Computed values

Task: estimate the GGA-PBEsol result for a Vac_{N}^0 center (site 3 of 4) in V2W3CN4 (space group P3m1, trigonal) (40-atom cell, chemical potentials of the pure elements).
Answer: formation energy E_f 0.59 eV

Task: estimate the rVV10 result for a sheet of CrGaSe3 (space group Cmc21, orthorhombic) (2 monolayers).
Answer: magnetization M 0.60 μ_B/atom

Task: estimate the vdW-DF2 result for a P_{C} center (site 2 of 3) in Ti4W4C5 (space group R3m, rhombohedral) (site fraction 1/10).
Answer: DOS near EF (about ±0.4 eV) 0.538 states/eV per atom

Task: estimate the HSE result for the (100) surface of YAgS2 (space group C2) (10.0 Å film).
Answer: EA 3.75 eV

Q: What does HSE give for HfZrMoZn (110) (space group P4mm, tetragonal) (7.1 Å thick film) (remark: doubtful)?
A: The DOS near EF (about ±0.2 eV) is 0.794 states/eV per atom.

Task: estimate the HSE result for Rb2NaMnH6 (11-20) (space group P-3m1, trigonal) (11.9 Å thick film).
Answer: surface formation energy 0.25 J/m2

Q: What does HSE03 give for Mo2GaC MAX phase (space group P63/mmc)?
A: The DOS near EF (about ±0.4 eV) is 0.475 states/eV per atom.

Task: estimate the PET-MAD-S 1.6 (machine-learned potential) result for a P_{Ge} center (site 1 of 3) in Si8C5Ge3 (space group Cm, monoclinic) (site fraction 1/6).
Answer: substitution energy -1.03 eV

Task: estimate the HSE12+SOC result for ordered ZnSe0.4Te0.6 (space group Imm2, orthorhombic).
Answer: computed E_gap 1.93 eV

Q: What does r²SCAN+SOC give for Zr8Au (101) (space group I4/mmm, tetragonal) (11.6 Å thick film)?
A: The work function φ is 3.49 eV.

Task: estimate the r²SCAN+SOC result for a Bi_{Si} center in Ti2SiN (space group P63/mmc, hexagonal) (site fraction 1/8).
Answer: DOS near EF (about ±0.4 eV) 0.496 states/eV per atom

Q: What does r²SCAN give for Mo substituting for In in delafossite CuInO2 (space group R-3m) (1 in 7)?
A: The cell spin magnetic moment is 3 μB and the max. atomic spin moment ms is 2.489 μB.

Q: What does HISS give for Nb3W (0001) (space group R-3m, rhombohedral) (5.6 Å thick film) (remark: doubtful: it includes the strain energy of another functional's geometry)?
A: The surface formation energy is 3.06 J/m2.

Task: estimate the MACE-MPA-0 (machine-learned potential) result for Pd substituting for Ir in Y5Ir2 (space group P-1) (1 in 8).
Answer: substitution energy 0.35 eV

Task: estimate the r²SCAN+D4 result for CdIn7Se8 (space group P-6m2, hexagonal) (small pair separation) (remark: doubtful).
Answer: E(pair) − E(isolated defects) -0.615 eV

Q: What does r²SCAN+SOC give for W3RuIr2 (space group P4/mmm, tetragonal)?
A: The DOS near EF (about ±0.2 eV) is 0.616 states/eV per atom.

Q: What does r²SCAN give for Hf3TaMn2Au18 (space group I4mm)?
A: The V/N is 17.9 A^3/atom.

Q: What does LAK give for a Pt_{i}^0 center in SrMg2PtGe (space group I4mm, tetragonal) (25-atom cell, chemical potentials of the pure elements) (remark: doubtful: it includes the strain energy of another functional's geometry)?
A: The formation energy E_f is 0.32 eV.

Task: estimate the r²SCAN result for a Si_{Ga} center (3-fold site) in Ba5Ga5Sn (space group P-6m2, hexagonal) (site fraction 1/20).
Answer: DOS near EF (about ±0.4 eV) 0.323 states/eV per atom

Q: What does HISS give for a Cd_{Ga} center in La2Ni2Ga (space group C2/c, monoclinic) (site fraction 1/6)?
A: The DOS near EF (about ±0.4 eV) is 0.505 states/eV per atom.

Q: What does GGA-PBEsol give for AgCuTl2Cl6 (space group I4/mmm, tetragonal)?
A: The E_form is -0.73 eV atom⁻¹.

Task: estimate the rVV10 result for a sheet of HfZrV2Se8 (space group C2/m, monoclinic) (2 monolayers).
Answer: computed E_gap 0.00 eV

Task: estimate the GGA-PBEsol result for the (101) surface of NbRh (space group P4/mmm) (6.8 Å film).
Answer: surface formation energy 2.55 J/m2

Task: estimate the r²SCAN result for FePtCu (space group Imm2).
Answer: DOS near EF (about ±0.2 eV) 0.483 states/eV per atom, mean Fermi velocity ⟨vF⟩ 5.290 10⁵ m/s, spin polarization around the Fermi energy -43.63 % and max. atomic spin moment ms 3.276 μB

Task: estimate the GGA-PBEsol result for Nb3Ni5Sb5 (100) (space group C2, monoclinic) (4.6 Å thick film).
Answer: work function φ 4.35 eV

Task: estimate the r²SCAN result for Ti5Rh3 (space group P63/mcm, hexagonal).
Answer: a-axis length 7.558 Å and unit-cell edge length c 5.064 Å

Q: What does HSE give for MgZn3Si2O8 (space group Imm2, orthorhombic)?
A: The computed width of the largest electronic gap close to EF is 4.296 eV and the computed energy gap between occupied and unoccupied states is 4.296 eV.

Task: estimate the PBEsol+DMFT result for a Zn_{In} center in FePd6In (space group P4/mmm, tetragonal) (site fraction 1/4).
Answer: largest lasting magnetic moment of any d shell in the paramagnetic regime 2.947 μB and maximum equal-time d-shell moment 3.064 μB

Q: What does r²SCAN+rVV10 give for an Al_{W} center (site 1 of 2) in NbW2MoTe8 (space group P3m1, trigonal) (site fraction 1/6)?
A: The a-axis length is 3.604 Å, the unit-cell edge length c is 28.17 Å, the average distance from the dopant site to its 6 nearest neighbors is 2.804 Å and the relative change in volume per atom is 1.208 %.

Q: What does AM05 give for a neutral Ga vacancy (site 2 of 3) in Ca2Zn3Ga4Sn (space group P-4m2) (30-atom cell, from the pure elements) (remark: doubtful: it includes the strain energy of another functional's geometry)?
A: The formation energy E_f is 1.37 eV.

Q: What does HSE give for the (110) surface of LaY4As5 (space group C2/m) (7.8 Å film)?
A: The computed E_gap is 0.89 eV.

Q: What does r²SCAN+rVV10 give for a sheet of WMoS2Se2 (space group Pmc21, orthorhombic) (2 monolayers)?
A: The harmonic mean of the directional hole effective masses is 1.240 m_0.